Simulation summary

With r2SCAN ΔSCF, we obtain for a pair made of a gallium dopant on a zirconium site and a fluorine interstitial in monoclinic zirconium dioxide (charge 0, on the O site with 3 Zr at 2.05 to 2.16 Å, atom: O with 1 Ga at 2.00 Å and 3 Zr at 2.23 to 2.36 Å, 2.0 Å from the defect) (remark: such values missed their lab check) an O 1s BE shift referenced to the same crystallographic site in the pristine host of 0.10 eV, an O 1s core-level shift with respect to the site-averaged pristine bulk value of 0.32 eV, an initial-state component of the oxygen 1s XPS chemical shift, referenced to the same crystallographic site in the defect-free host of 0.18 eV and a ΔEB(O 1s) due to final-state effects (vs. the same site in the pristine host) of -0.08 eV. With rev-vdW-DF2, we obtain for the band of the C-H stretch of CH bonded to two O (one mode per cell) at the reacting site after the step O-Ru(C5H5)* + HCOOH → O-Ru(O2CH)* + CpH (earlier: RuCp2 binds at O-H and loses Cp as CpH) on OH-terminated α-cristobalite SiO2(101) with 4.9 single Si-OH groups per nm² (1.6 nm² cell) (remark: not checked against measurements; the product may have lower forms) an IR intensity per cell with the field normal to the surface of 3.8 km/mol. Calculations on a Cl atom (bonded to Mo; one of 3 alike) of intact adsorbed MoOCl4 on Mo(110)-(2×1) with 0.5 ML of O in threefold hollow sites (coverage 0.89 per nm²) with r2SCAN ΔSCF on r2SCAN+rVV10 geometries (remark: its lab check passed, but had no case like this; partly dissociated, with a bond stretched by over 18%; at best metastable, as a reacted form is lower) yield a Cl 2p3/2 core-level binding energy (CLBE, Fermi-level reference, aligned to one measured peak) of 197.52 eV. Calculations on SiH2Cl2 adsorbed on AlN(10-10), with one NH2 on each top Al and one H on each top N (coverage 1.08 per nm², intact) with ωB97M-V//r2SCAN+rVV10 (remark: not checked against measurements; partly dissociated, with a bond stretched by over 18%) yield an Ead (negative values indicate attraction to the surface) of -1.01 eV. With DD-r2SCAN, we obtain for a carbon dopant on an oxygen site in ferroelectric orthorhombic hafnia (on the O site with 4 Hf neighbours at a mean 2.18 Å, net spin 0 μB at charge +4 and 1 μB at charge +3, in a metastable form at charge +4) (remark: it has rearranged away from the named sites) a total mass-weighted distortion ΔQ (+4/+3) of 3.54 amu^½ Å and a maximum displacement of any atom between the q = +4 and q = +3 geometries of 0.21 Å. With DFT-r2SCAN, we obtain for an In atom (bonded to 6 O; to 5 O without the defect; 2.77 Å from the defect) at interstitial H (charge +1; as a hydroxyl; nearest metals In at 2.7 Å, In at 2.8 Å, In at 3.0 Å, Ga at 3.2 Å and Ga at 3.3 Å) in a-InGaZnO4 at a low density of 5.53 g/cm³ (remark: not checked against measurements; a learned potential made the glass; includes a lasting rearrangement of the glass; without the cell's charged background, about 0.2 eV higher per unit of positive charge; with the core hole its sign may differ) an initial-state ΔBE(In 1s) vs. the In mean in the defect-free film of 0.10 eV and an initial-state indium 1s core-electron binding energy minus that of the same atom without the defect of -0.24 eV. Calculations on a Zn atom (neighbours O at 1.98, 1.99 and 2.01 Å; H at 1.66 Å; nearest metal Zn at 2.69 Å; 1.66 Å from the defect) at an O vacancy holding two H (charge +2; as one H on metal and a hydroxyl; the missing O was bonded to 4 Zn; nearest metals Zn at 1.9 Å, Zn at 2.0 Å, Zn at 2.2 Å, Zn at 2.4 Å and Zn at 2.7 Å) in amorphous In-Zn oxide (In:Zn = 1:5) with DFT-r2SCAN (remark: not checked against measurements; a learned potential made the glass; without the cell's charged background, about 0.2 eV higher per unit of positive charge; with the core hole its sign may differ) yield an initial-state ΔBE(Zn 1s) vs. the Zn mean in the defect-free film of 0.70 eV and an initial-state zinc 1s core-electron binding energy minus that of the same atom without the defect of 0.70 eV. With binary-encounter-Bethe (BEB) theory on G0W0 levels//ωB97X-D3(BJ), we obtain for gaseous TiOCl (name: chlorooxotitanium) (remark: not checked against measurements) a total ionization cross section at an incident electron energy of 70 eV of 9.19 Å², a total ionization cross section at an incident electron energy of 100 eV of 9.04 Å², a total ionization cross section at an incident electron energy of 200 eV of 7.35 Å², a total ionization cross section at an incident electron energy of 500 eV of 4.42 Å² and a total ionization cross section at an incident electron energy of 1000 eV of 2.71 Å². With DFT-HSE06, we obtain for monoclinic (P21/c) ZrO2 with Sr on 6.25% of the cation sites and Ta on 12.5% of the cation sites (stress-free, one quasi-random Zr26Ta4Sr2O64 cell) an average low-frequency dielectric constant at constant strain of 21.0, a smallest eigenvalue of the static εr tensor at zero strain change of 16.9, a middle principal static relative permittivity at fixed strain of 22.1 and a largest principal static relative permittivity ε^S of 23.8. With PBEsol on r2SCAN+rVV10 geometries, we obtain for Hf in place of Ti at the head-to-tail 90° domain wall on (101) in tetragonal PbTiO3 (charge 0, defect at (0.5, 0.5, 0.5) of the non-polar parent's cell, one defect per 89 Å² of wall) (remark: not checked against measurements) a defect–domain-wall binding energy (positive = attractive) of 0.119 eV and an absolute energy difference between the two domains of 0.001 eV. With transition-state theory on r2SCAN+rVV10, we obtain for the reaction Al-O + NH3 → Al-NH2 + H-O of one molecule with one Al-O bond in LaAlO3 (amorphous) (at one 1.79 Å bond picked as typical, with the attacked Al bonded to 4 O, and the leaving O to 2 Al and 1 La at angles of 93° and 126° to the bond) (remark: not checked against measurements; a learned potential made the glass; other bonds change too; may be several orders of magnitude too high; the search is unsure in glasses with a metal; the attacked bond doesn't fully break; includes a lasting rearrangement of the glass; no tunnelling or back reaction) a decadic logarithm of the rate in s⁻¹, normalised per bond, with the dissolved molecules in equilibrium with 1 bar of gas at 25 °C of -32.0. Calculations on RhH(PF3)4 adsorbed on the Rh(111) surface precovered with 5.7 × 10^14 CO/cm² (1.57 nm² cell) with rev-vdW-DF2 (remark: this method missed its lab check on clean surfaces) yield an adsorption energy, with more negative values meaning stronger binding of -1.10 eV. Calculations on an O atom (bonded to 2 Ga and 1 Zn; 3.65 Å from the defect) at interstitial H (charge -1; as H on metal; nearest metals Ga at 1.6 Å, Zn at 1.9 Å, Ga at 3.0 Å, Ga at 3.3 Å and Ga at 3.6 Å) in amorphous Ga-Zn oxide (Ga:Zn = 2:1) with LAK on r2SCAN geometries (remark: such values missed their lab check; a learned potential made the glass; usually not the lowest form at this charge; includes a lasting rearrangement of the glass; the sign means little, as η is near 1) yield a ¹⁷O quadrupolar coupling constant C_Q of 4.27 MHz. With DFT-r2SCAN, we obtain for a Zn atom (bonded to 4 O; to 5 O without the defect; 3.45 Å from the defect) at an O vacancy with one H 3.7 Å away (charge -1; as H on metal; the missing O was bonded to 1 Ga and 3 Zn; the metals nearest to the vacant site are Ga at 1.3 Å, Ga at 1.7 Å, Zn at 2.3 Å, Zn at 3.3 Å and Zn at 3.4 Å) in amorphous 1:3:6 indium-gallium-zinc oxide (remark: not checked against measurements; a learned potential made the glass; metals trap two of the electrons, and in HSE06 such forms are almost never as stable as charge +1; without the cell's charged background, about 0.2 eV higher per unit of positive charge; with the core hole its sign may differ) an initial-state ΔBE(Zn 1s) vs. the Zn mean in the defect-free film of 0.21 eV and an initial-state zinc 1s core-electron binding energy minus that of the same atom without the defect of 0.10 eV. Calculations on S on C's site next to interstitial H in C (Fd-3m) (in its lowest form at each charge) with DFT-r2SCAN yield a (+/0) defect level above the top of the valence band of 3.39 eV, a pressure coefficient of the (+1/0) transition level relative to the valence band maximum of 3 meV/GPa and a pressure coefficient of the depth of the (+1/0) charge transition level below the conduction band edge of 2 meV/GPa. Calculations on an H atom (neighbours Ga at 1.58 Å (which has 3 O), Zn at 2.10 Å (2 O); nearest O at 2.77 and 2.77 Å) at an O vacancy holding two H (charge 0; as two H on metals; the missing O was bonded to 1 Ga and 3 Zn; nearest metals Zn at 1.6 Å, Ga at 2.0 Å, Zn at 2.2 Å, Zn at 2.3 Å and Ga at 3.3 Å) in amorphous Ga-Zn oxide (Ga:Zn = 1:5) with LAK on r2SCAN geometries (remark: such values missed their lab check, which had only other elements; a learned potential made the glass) yield a ²H quadrupole coupling C_Q (eQV_zz/h) of 0.069 MHz and a quadrupolar asymmetry of 0.24.